{"compound": "theta-Al₂O₃", "space_group": "C2/m, no. 12", "system": "F_{O} defect, charge 0, spin 1/2, on the O site with 3 Al at a mean 1.79 Å, about Cs symmetry, nucleus: O with 3 Al at 1.76 to 1.87 Å, 3.05 Å from the atom with the most spin", "method": "HSE06 hybrid DFT", "remark": "this charge is never the stable one", "isotropic ¹⁷O hyperfine coupling a [MHz]": -29.7, "axial ¹⁷O hyperfine coupling b (A∥ = a + 2b) [MHz]": -3.53, "quadrupole coupling eQVzz/h of ¹⁷O [MHz]": 3.24, "field-gradient asymmetry η": 0.20, "net spin on the atom (in its Voronoi cell) [electrons]": 0.041, "net s spin on the atom (in its PAW sphere) [electrons]": 0.003}
{"compound": "InGaZnO₄ (amorphous, quench rate = 270 K/ps)", "system": "O atom (bonded to 1 In, 2 Ga and 1 Zn; 3.51 Å from the defect) at interstitial H (charge -1; as H on metal; nearest metals In at 1.8 Å, Zn at 2.0 Å, Zn at 2.5 Å, Ga at 3.2 Å and Zn at 3.2 Å)", "method": "r2SCAN meta-GGA", "remark": "not checked against measurements; a learned potential made the glass; usually not the lowest form at this charge; includes a lasting rearrangement of the glass; without the cell's charged background, about 0.2 eV higher per unit of positive charge; with the core hole its sign may differ", "initial-state O 1s binding-energy shift (relative to its element's mean in the defect-free film) [eV]": -0.58, "initial-state O 1s binding-energy shift (relative to the same atom without the defect) [eV]": -0.72}
{"compound": "orthorhombic Lu₅Au₂Te₂", "space_group": "Cmce, no. 64", "system": "r2SCAN structure, axes b < c < a", "method": "PBEsol + Boltzmann transport with a constant mean free path", "remark": "the same calculation in r2SCAN missed its lab check; without dispersion, so weakly bound layers or chains may lie too far apart; so anisotropic that a polycrystal's value can lie far from the mean", "ordinary weak-field Hall coefficient at 295 K (negative if electron-like) (field along a) [×10⁻¹⁰ m³/C]": 9.49, "ordinary weak-field Hall coefficient at 295 K (negative if electron-like) (field along b) [×10⁻¹⁰ m³/C]": -3.74, "ordinary weak-field Hall coefficient at 295 K (negative if electron-like) (field along c) [×10⁻¹⁰ m³/C]": 6.02, "ordinary weak-field Hall coefficient at 295 K (negative if electron-like) (averaged over directions) [×10⁻¹⁰ m³/C]": 3.93}
{"compound": "hydrogen interstitial (H_i) in a-In-Ga-Zn-O with In:Ga:Zn = 4:2:3", "system": "168-atom sample no. 5", "method": "HSE06 (relaxed in HSE06) + transition-state theory with r2SCAN prefactors", "remark": "a learned potential made the glass; the activation energy is too high, to judge by measurements; the highest saddle's energy is only estimated", "activation energy of the defect's diffusivity (charge +1, 100 to 400 °C) [eV]": 1.49, "log10 of the diffusivity's Arrhenius prefactor in cm²/s (charge +1, 100 to 400 °C)": -0.1}
{"compound": "gas-phase dissociative electron attachment e⁻ + GeH3(OiPr) → GeH2(OiPr)⁻ + H", "method": "PBE0-D3(BJ)//ωB97X-D3(BJ)", "remark": "not checked against measurements", "thermochemical threshold energy at 0 K [eV]": 1.58}
{"compound": "H-passivated Si(100)-2×1 with each dimer atom bonded to one H", "system": "reaction Hf(MeCp)2Me2 → Hf(MeCp)2Me* + Me* (opening one of the surface's Si-Si bonds; Hf(MeCp)2Me2 = dimethylbis(methylcyclopentadienyl)hafnium), 1.18 nm² cell, gas at 10 Pa", "method": "transition-state theory on rev-vdW-DF2//r2SCAN+rVV10", "remark": "this method missed its lab check on sticking probabilities; a lower path may exist; a structure isn't fully relaxed; crowded by its periodic images; the product can fall back, so it assumes a further step that takes 1 s; with estimated vibrations", "log10 of the net rate per site in s⁻¹, ignoring competing reactions (150 °C)": -17.1, "log10 of the net rate per site in s⁻¹, ignoring competing reactions (250 °C)": -14.2, "log10 of the net rate per site in s⁻¹, ignoring competing reactions (350 °C)": -13.1, "log10 of the net rate per site in s⁻¹, ignoring competing reactions (450 °C)": -13.3}
{"compound": "amorphous phase of In-Ga-Zn-O with 1:3:6 cation stoichiometry", "system": "O atom (bonded to 1 In, 1 Ga and 1 Zn; 3.33 Å from the defect) at an O vacancy (charge 0; the missing O was bonded to 1 In and 2 Zn; nearest metals Zn at 1.6 Å, Zn at 1.7 Å, In at 1.9 Å, Zn at 3.0 Å and Zn at 3.0 Å)", "method": "HSE06 on r2SCAN geometries", "remark": "such values missed their lab check; a learned potential made the glass", "quadrupole coupling C_Q of ¹⁷O [MHz]": 5.36}
{"compound": "the transition state of the gas-phase protolysis HfI4 + N2H4 → Hf(NH2NH)I3 + HI", "system": "singlet path", "method": "ωB97X-D3(BJ)", "Hf-I distance (breaking bond) [Å]": 4.54, "Hf-I Mayer bond order (breaking bond)": 0.04, "H-N distance (breaking bond) [Å]": 1.47, "H-N Mayer bond order (breaking bond)": 0.25, "Hf-N distance (forming bond) [Å]": 2.09, "Hf-N Mayer bond order (forming bond)": 1.26}
{"compound": "iPrOH adsorbed on bare Ir(111)", "system": "coverage 0.98 per nm², intact", "method": "rev-vdW-DF2", "remark": "the same calculation in r2SCAN+rVV10 missed its lab check", "adsorption energy (negative if bound) [eV]": -0.83}
{"compound": "tetragonal CuAl₂", "space_group": "I4/mcm, no. 140", "system": "Pᵢ defect, another low site, P next to 5 Al and 2 Cu, host Al displaced off the lattice sites, 1.54 Å from the nearest ideal Al site", "method": "r2SCAN meta-GGA", "remark": "not checked against measurements", "relative energy (above r2SCAN's most stable site, which has P next to 4 Al; without zero-point energy) [eV]": 0.08}
{"compound": "bare Cu2O(111)", "system": "ordered monolayer of the alcohol C10H5F17O (R-OH → RO* + H*, R = 1H,1H,2H,2H-perfluorodecyl, H* on a surface anion), 1.61 molecules per nm², 1 per cell", "method": "BEEF-vdW on rev-vdW-DF2 geometries", "remark": "not checked against measurements; a non-stoichiometric surface may be more stable; protons moved, so the layer isn't quite the equation's product; includes a rearrangement of the surface; the reference surface relaxed to a lower form", "reaction energy per molecule (from the uncoated surface and the gas, negative if favourable) [eV]": -1.61}
{"compound": "gas-phase dissociation Me2O⁺ → OCH3 + CH3⁺", "system": "parent molecule: dimethyl ether", "method": "ωB97M-V//ωB97X-D3(BJ)", "remark": "not checked against measurements", "dissociation energy at 0 K [eV]": 3.49}
{"compound": "dissociative electron capture by gaseous SeI₃ to give SeI₂⁻ and atomic iodine", "method": "B2GP-PLYP-D3(BJ)//ωB97X-D3(BJ)", "remark": "not checked against measurements", "thermochemical threshold energy at 0 K [eV]": -2.08}
{"compound": "ScRh3C", "space_group": "Pm-3m", "system": "r2SCAN structure", "method": "PBEsol + Boltzmann transport with a constant mean free path", "remark": "the same calculation in r2SCAN missed its lab check; its Fermi surface is small, so slight doping could change this greatly", "ordinary weak-field Hall coefficient at 295 K (negative if electron-like) [×10⁻¹⁰ m³/C]": 19.4}
{"compound": "an O vacancy near the interface of amorphous SiO2 on amorphous InGaZnO4 (model 2)", "system": "3.0 Å into the amorphous SiO2 from interface 2, at a site bonded to 2 Si, Fermi level at the VBM of amorphous InGaZnO4, against O2 molecules", "method": "r2SCAN meta-GGA", "remark": "one site in one model; a nearby site is lower; a lower state of another sort isn't counted; not checked against measurements", "formation energy (charge 0) [eV]": 5.39}
{"compound": "CuAu3", "space_group": "Pm-3m", "method": "DFT (PBEsol)", "remark": "not checked against measurements", "product ρλ of resistivity and mean free path (constant mean free path) [×10⁻¹⁶ Ω m²]": 10.9}